First-principles data

Within DFT (r2SCAN), TaPt2 in Immm is found to have a unit-cell parameter a of 2.827 Å, a b lattice parameter of 3.928 Å and a c-axis lattice parameter of 8.531 Å. A neutral Ga vacancy (site 4 of 4) in In3Ga4AlN8 in P3m1 (48-atom cell) was studied in DFT (r2SCAN), where its total spin moment ms of the cell equals 2.997 μB and its maximum local spin moment equals 0.501 μB. Within DFT (PBEsol), Co3AuSn2(10-10) in P-3m1 (7.5 Å film) is found to have a magnetic moment of 0.63 Bohr magnetons per atom. Within DFT (PBEsol), a neutral V_Au center (site 3 of 3) in Ba3Au4 in R-3 (28-atom cell, Au-rich) is found to have a formation enthalpy of 0.93 eV. FeCoGaSi in F-43m was studied in DFT-LDA, where its density of electronic states g(E) within roughly 0.2 eV on either side of the Fermi level equals 0.599 states/eV per atom and its ⟨vF⟩ equals 2.293 10⁵ m/s. A (100) surface slab of CaZnGa3 (about 8 Å thick, with Eu for the outermost Ca) was studied in hybrid DFT (HSE06), where its density of electronic states g(E) within roughly 0.2 eV on either side of the Fermi level equals 0.352 states/eV per atom, its spin polarization near the Fermi level equals -14.11 % and its maximum local spin moment equals 7.015 μB. Within hybrid DFT (HSE06), NiAlGe(110) in F-43m (7.9 Å film) is found to have a calculated electronic band gap of 0.00 eV. Within hybrid DFT (HSE06), an In_Al center (site 4 of 4) in Ga4Al4As7Sb in Cm (1 in 8) is found to have a calculated largest eigenvalue gap in the neighborhood of the Fermi level of 1.282 eV and a calculated gap between the highest occupied and lowest unoccupied levels of 1.282 eV.